First-principles data

| Formula | Space group | Case | Method | Remark | Result |
|---|---|---|---|---|---|
| β-Si3N4(0001) surface with 6.0 NH2/nm² and 6.0 NH/nm² | - | reaction Si-N-H* + Ti(NMe2)4 → Si-N-Ti(NMe2)3* + HNMe2 (next cycle's ligand exchange; following N-H* + SiCl4 → N-SiCl3* + HCl and then N-SiCl3* + NH3 → N-SiCl2(NH2)* + HCl and then N-SiCl2(NH2)* + NH3 → N-SiCl(NH2)2* + HCl and then N-SiCl(NH2)2* + NH3 → N-Si(NH2)3* + HCl; the grafted Si is bonded to one NH of the surface), computational cell spanning 1.50 nm^2 | RPBE//r²SCAN+rVV10 | r2SCAN+rVV10 missed its lab check on barriers; includes a rearrangement after desorption | effective activation barrier E_eff (maximum height of any state above any preceding state, desorption included) 1.61 eV |
| indium interstitial close to the amorphous HfO2/amorphous In3GaZn2O8 interface | - | depth 0.5 Å in amorphous HfO2 measured from interface 1, bonds to 5 O in the +3 charge state and to 5 O and 1 Zn in the +1 state | HISS | one site in one model; shallow levels aren't counted; includes a wider rearrangement of the stack; the defect moves or rebonds away from this site | stable charge state q at EF = EV (amorphous In3GaZn2O8) 3 e; q at EF = E_CBM of amorphous In3GaZn2O8 1 e |
| RhSi (rhodium silicide) | Pnma | freestanding 0.46 nm (010) film, number of atomic layers: 3, T: 300 K, transport axis: [001] | PBEsol on rescaled r²SCAN geometries | not checked against measurements; functionals differ widely on its moments | ballistic-limit G/W 3.77 G₀/nm; specific ballistic conductance Gb/A 0.632 ×10¹⁵ S/m²; bulk-normalized ballistic conductance per area 2.63; ratio of electrical conductivity to that of the bulk for a common constant relaxation time 2.53 |
| the reactant complex of the gas-phase reaction Hf(N(CH3)2)3Cp + cyclo[NHSiH2NHSiH2] → Hf(NHSiH2NHSiH2(cyclo[CHCHCHCHCH]))(N(CH3)2)3 | - | singlet; second reactant: a molecular model of a silazane ring of two Si; surface modeled: silicon nitride | ωB97M-V//ωB97X-D3(BJ) | not checked against measurements; a structure keeps a stray imaginary mode | relative enthalpy at 298 K (vs. separated reactants) -52.2 kJ/mol |
| amorphous phase of In-Ga-Zn-O with 1:4:1 cation stoichiometry | - | O atom (bonded to 2 Ga and 1 Zn; 3.93 Å from the defect) at interstitial H (charge +1; as a hydroxyl; nearest metals Ga at 2.3 Å, Ga at 2.6 Å, In at 2.7 Å, Zn at 3.0 Å and Ga at 3.2 Å) | LAK on r²SCAN geometries | such values missed their lab check; a learned potential made the glass | ¹⁷O quadrupole coupling C_Q (eQV_zz/h) 4.70 MHz |
| cyclo[CH(CH2CH3)CH2CH2CH2CH2](ads) on NiAl(100), Al-terminated | - | - | rev-vdW-DF2 | - | longest C-C bond length in the adsorbate 1.55 Å |
| amorphous phase of In-Ga-Zn-O with 10:1:1 cation stoichiometry | - | O atom (bonded to 3 In and 1 Ga; 3.19 Å from the defect) at an O vacancy holding two H (charge 0; as two H on metals; the missing O was bonded to 2 In and 1 Ga; nearest metals In at 1.8 Å, In at 2.1 Å, Ga at 2.9 Å, In at 3.2 Å and In at 3.5 Å) | r2SCAN | not checked against measurements; a learned potential made the glass; with the core hole its sign may differ | initial-state O 1s core-level shift (CLS) from the mean O binding energy in the defect-free film -0.11 eV; O 1s binding energy shift in the initial-state approximation, relative to the same atom without the defect -0.24 eV |
| reaction HMe-amd* → Me-amd* + H* on Al/Cu-terminated θ-CuAl2(101) | - | HMe-amd: N,N'-dimethylacetamidine, Me-amd: N,N'-dimethylacetamidinate | rev-vdW-DF2 | - | d(N–H) at the transition state for the bond being cleaved 1.41 Å; TS imaginary mode frequency with a frozen slab (absolute value) 1065 cm⁻¹; net adsorbate charge at the transition state from Bader analysis -0.73 e; zero-point vibrational energy correction to the forward reaction barrier -0.21 eV |
| product complex for the gas-phase protonolysis reaction Si(OCH3)3(OH) + H2O → Si(OCH3)2(OH)2 + CH3OH | - | singlet state | r²SCAN-D4//ωB97X-D3(BJ) | not checked against measurements | relative enthalpy at 298 K (vs. separated reactants) -34.0 kJ/mol |
| amorphous indium-zinc oxide (1:2 In:Zn) | - | O atom (neighbours Zn at 1.96 Å (which has 4 O), Zn at 1.98 Å (4 O), Zn at 2.01 Å (5 O), In at 2.12 Å (4 O); 3.17 Å from the defect) at an O vacancy with one H 2.0 Å away (charge 0; as H on metal; the missing O was bonded to 2 In and 2 Zn; the metals nearest to the vacant site are Zn at 1.9 Å, In at 2.0 Å, In at 2.2 Å, Zn at 3.0 Å and Zn at 3.3 Å) | r2SCAN | not checked against measurements; a learned potential made the glass; it may ionize in a larger cell; this form is never the stable one in HSE06 | isotropic hyperfine interaction constant of the ¹⁷O nucleus -42.0 MHz; ¹⁷O hyperfine tensor eigenvalue closest to zero -32.9 MHz; principal ¹⁷O HFCC (middle in magnitude) -33.0 MHz; largest-magnitude principal value of the ¹⁷O hyperfine tensor -60.0 MHz |
| the aqueous cleavage of the Si-N bond of Si(NH2)3-N(SiH3)2 (a cluster model of silicon nitride) by water (helped by acetic acid) | - | 3 further explicit waters, etchant at 1 mol/L, associative path | ωB97M-V/SMD//B3LYP-D4 | this method missed its lab check; no saddle was found, so a constrained structure stands in for it | G_rel of the 1st TS (forming Si–O bond, 25 °C, zero at separated reactants) 22.9 kJ/mol |
| one Cr atom on free-standing pristine monolayer 1H-WSe2, at 4% biaxial tension | - | - | rev-vdW-DF2 on r²SCAN+rVV10 geometries | the same calculation in r2SCAN+rVV10 missed its lab check; the top is a crossing of two electronic states | energy at the penetration transition state, referenced to the free atom -0.55 eV |
| Ge(100)-(2×1) slab fully Br-capped at the dimers, one Br per dimer atom | - | etch step (*Ge)GeBr3 + F(g) → *Ge• + GeBr3F(g) (F• breaking the last Ge-Ge back bond; once the site has reacted with 2 Br2), in-plane supercell area: 1.28 nm2 | transition-state theory on HSE06-D3(BJ)//r²SCAN+rVV10 | this method missed its lab check on barriers; includes the strain of a crowded layer; semilocal DFT tends to lower or remove radicals' barriers | log10 k (k in s⁻¹) at 25 °C, starting from the adsorbed state 10.3; log10 k (k in s⁻¹) at 250 °C, starting from the adsorbed state 11.1; log10 k (k in s⁻¹) at 600 °C, starting from the adsorbed state 11.6 |
| Al vacancy near the Si3N4/Al0.25Ga0.75N interface, polar faces of Al0.25Ga0.75N | - | interface 1, metal-polar (0001) surface of Al0.25Ga0.75N adjoining Si3N4: site 5.8 Å within Al0.25Ga0.75N, bonded to 4 N | HSE06 | one site in one model; a metastable level; the defect moves or rebonds away from this site; this method missed its lab check | (+2/+1) charge transition level above the VBM of amorphous Si3N4 0.20 eV; separation between the amorphous Si3N4 conduction-band edge and the +2/+1 trap level, EC − Et 4.24 eV; +1/0 trap level above the Al0.25Ga0.75N valence band edge 1.05 eV; Ec − E(+1/0), Al0.25Ga0.75N 2.67 eV; (+1/0) charge transition level above the VBM of amorphous Si3N4 0.22 eV; separation between the amorphous Si3N4 conduction-band edge and the +1/0 trap level, EC − Et 4.22 eV |
| Pca2_1 Hf0.5Zr0.5O2 (001) slab in vacuum (3 cation layers) | - | P along c, Hf and Zr ordered on alternate planes, 1×2 in-plane supercell, transfer of 1 O²⁻ per 53 Å² from the negative side to the positive side | one-shot HSE06 on r²SCAN+rVV10 orbitals and geometries | this method missed its lab check; it may have no barrier to the lower form; only metastable; the k-mesh can miss a band edge | ionization energy (IE) from the bulk VBM at the face with positive polarization charge 9.26 eV; ionization energy from the bulk VBM at the negative polar surface 8.50 eV |
| N vacancy near the pseudomorphic Al0.25Ga0.75N/GaN(0001) interface | - | 1.6 Å into the GaN from interface 1, the Ga face, (0001), of GaN against Al0.25Ga0.75N, total charge +1, reaction: the N vacancy + H2 → 2 H on its cations | r2SCAN | one path at one site in one model; not checked against measurements | ETS − EIS 0.12 eV; reverse energy barrier 1.97 eV; ΔE = E_final − E_initial -1.85 eV |